Computed values

- OH-terminated α-cristobalite SiO2(101) with 4.9 single Si-OH groups per nm², band of the bend of OH bonded to Si (mixed with the Si-O stretch of OH bonded to Si; motion of the slab's own bonds; 3 modes per cell) at the reacting site before the step O-HfBr3* + H2O → O-HfBr2(OH)* + HBr (earlier: HfBr4 binds at O-H and loses Br as HBr), slab model with a cell area of 1.6 nm²: r²SCAN+rVV10 (remark: such values missed their lab check in r2SCAN+rVV10; less sure, as it couples to atoms that were held) intensity-weighted ⟨ν̃_harm⟩ 877 cm^-1, harmonic frequency with H replaced by D 700 cm^-1
- gas-phase oxidative-addition pathway from IrH(PF3)3 + Si2H6 to IrH(SiH3)2(PF3)3: ωB97X-D3(BJ) r(Si···Si) in the product, broken bond 3.07 Å, Si–Si Mayer bond order in the product (cleaved bond) 0.17, length of the shorter newly formed Ir–Si bond in the product 2.42 Å, MBO of the shorter newly formed Ir–Si bond in the product 0.71, longer new Ir-Si bond length in the product 2.43 Å, Ir-Si Mayer bond order of the longer new bond in the product 0.77
- zinc-blende indium(III) phosphide, Pd-for-In substitution, μ_tot(q = 0) = 3 μB, μ_tot(q = -1) = 2 μB: r2SCAN meta-GGA (remark: the spin is unsure; such energies were too low in their lab check) vertical transition energy for radiative electron capture, initial charge state 0 0.34 eV, vertical photoionization energy for electron emission from charge state -1 0.63 eV, vertical emission energy for radiative capture of a hole by the defect in charge state -1 0.40 eV, vertical photoionization energy for hole emission from charge state 0 0.69 eV
- InGaZnO4 (amorphous, quench rate = 3 K/ps), In atom (bonded to 6 O; 3.40 Å from the defect) at an O vacancy with one H 4.4 Å away (charge +1; as H on metal; the missing O was bonded to 2 Ga and 1 Zn; the metals nearest to the vacant site are Ga at 1.8 Å, Ga at 2.0 Å, Zn at 2.7 Å, Zn at 2.9 Å and Zn at 3.2 Å): HSE06 on r²SCAN geometries (remark: such values missed their lab check, which had only other elements; a learned potential made the glass) quadrupole coupling constant C_Q of ¹¹⁵In -143 MHz